Calculated properties

| formula | symmetry | case | functional | remark | result |
|---|---|---|---|---|---|
| TlScCl2F4 | C2/m | - | r2SCAN meta-GGA | doubtful: two programs disagree under PBEsol | lattice constant a 10.03 Å; unit-cell parameter c 5.098 Å |
| Cu3Ag5 | P4/mmm | uniaxial [110] strain of -0.75% | r2SCAN meta-GGA | - | lattice constant a 2.858 Å; unit-cell parameter c 14.78 Å; calculated density 10.04 g cm⁻³; nearest-neighbor distance averaged over all atoms 2.665 Å; shortest Ag–neighbor distance in the first coordination shell 2.690 Å; d_max from Ag to its first coordination shell 3.184 Å |
| AlGa3N3P | R3m | - | r2SCAN meta-GGA | - | lattice constant a 6.660 Å; unit-cell parameter c 8.223 Å; calculated density 4.875 g cm⁻³; nearest-neighbor distance averaged over all atoms 1.998 Å |
| AgZrHf | I4mm | - | r2SCAN meta-GGA | - | lattice constant a 3.234 Å; unit-cell parameter c 11.98 Å; calculated density 10.01 g cm⁻³; nearest-neighbor distance averaged over all atoms 2.999 Å |
| ordered Cd0.75Zn0.25Se | R3m | - | HSE06 hybrid DFT | - | lattice constant a 4.260 Å; unit-cell parameter c 41.99 Å; calculated density 5.423 g cm⁻³; nearest-neighbor distance averaged over all atoms 2.585 Å |
| WVZr2 | R-3m | - | GGA-PBEsol | - | lattice constant a 4.662 Å; unit-cell parameter c 11.56 Å; calculated density 9.551 g cm⁻³; nearest-neighbor distance averaged over all atoms 2.858 Å |
| Mg3TaN3 | Cmcm | -2% biaxial strain in the (100) plane | r2SCAN meta-GGA | - | lattice constant a 7.967 Å; b lattice parameter 10.39 Å; unit-cell parameter c 4.337 Å; calculated density 5.476 g cm⁻³; nearest-neighbor distance averaged over all atoms 2.021 Å; shortest N–neighbor distance in the first coordination shell 1.921 Å |
| ScInAl2N4 | P2/m | -1% biaxial strain in the (001) plane | r2SCAN meta-GGA | - | lattice constant a 5.205 Å; b lattice parameter 3.031 Å; unit-cell parameter c 5.344 Å; calculated density 5.617 g cm⁻³; nearest-neighbor distance averaged over all atoms 2.100 Å; shortest In–neighbor distance in the first coordination shell 2.238 Å |
| CoVSi | F-43m | - | HSE06 hybrid DFT | - | lattice constant a 5.349 Å; calculated density 5.987 g cm⁻³; nearest-neighbor distance averaged over all atoms 2.316 Å; mean nearest-neighbour (NN) distance of silicon for a coordination number of 4 2.316 Å |
| Al3NPAs | P3m1 | -1% uniaxial strain along [1-100] | r2SCAN meta-GGA | - | lattice constant a 3.640 Å; unit-cell parameter c 18.20 Å; calculated density 3.171 g cm⁻³; nearest-neighbor distance averaged over all atoms 2.144 Å; shortest N–neighbor distance in the first coordination shell 1.887 Å; d_max from N to its first coordination shell 1.889 Å |
| TaMo2VS8 | Pmm2 | - | r2SCAN+D3(BJ) | - | lattice constant a 3.213 Å; b lattice parameter 12.11 Å; unit-cell parameter c 5.577 Å; calculated density 5.206 g cm⁻³; nearest-neighbor distance averaged over all atoms 2.390 Å; shortest V–neighbor distance in the first coordination shell 2.350 Å |
| Zn3Hg4Se2Te5 | R3m | - | r2SCAN meta-GGA | - | lattice constant a 4.421 Å; unit-cell parameter c 76.27 Å; calculated density 6.924 g cm⁻³; nearest-neighbor distance averaged over all atoms 2.657 Å |